Simulation summary

## rock-salt InP (Fm-3m), (110) surface, 7.8 Å film
DFT-PBEsol results
DOS near EF (about ±0.2 eV): 0.359 states/eV per atom

## silicon(001) (C2/m, #12), H-terminated 14.1 Å slab
HSE06@PBE results
calculated band gap: 1.36 eV
experimental value: bulk Si (diamond structure, Fd-3m): band gap 1.12 eV